scalar-relativistic ωB97M-V predicts that an isolated neutral Cu–Sb atom pair (head-on impact, CM-frame energies, lowest electronic state obtained) (remark: not checked against measurements) has a closest-approach distance at 1000 eV of 0.628 angstrom and a closest-approach distance at 3000 eV of 0.4534 angstrom.